According to r2SCAN, rhodium impurity on a silicon site at a pure-edge Lomer dislocation in Si (silicon) (Fd3̄m) (Burgers vector 1/2⟨110⟩, line along ⟨110⟩, glide plane (001), core structure: 5/7 ring, one defect per 15.4 Å of line) (remark: this method missed its lab check; the crystal between the cell's cores is strongly sheared) has a defect–dislocation binding energy at midgap E_F, q = -1 at the core and q = +1 in the bulk, positive for attraction of 0.85 eV, a defect–dislocation interaction energy at defect charge q = +1, with attraction counted as positive of 0.32 eV, a defect–dislocation interaction energy at defect charge q = 0, with attraction counted as positive of 0.71 eV and a defect–dislocation interaction energy at defect charge q = -1, with attraction counted as positive of 1.23 eV. According to r2SCAN, the Si vacancy at the Si-core 90° Shockley partial in the basal plane of SiC (silicon carbide) (P6₃mc) (4H polytype, Burgers vector 1/3⟨1-100⟩, line along ⟨11-20⟩, glide plane (0001), core structure: glide set, with the single-period reconstruction, one defect per 12.3 Å of line) (remark: this method missed its lab check in Si; may include the metastable core's own relaxation; a neighbour fills the vacancy at the core or in the bulk) has a dislocation binding energy for a Fermi level 0.51 eV above the valence band maximum, positive if attractive of 3.73 eV and a dislocation binding energy for a Fermi level 2.07 eV above the valence band maximum, positive if attractive of 3.59 eV.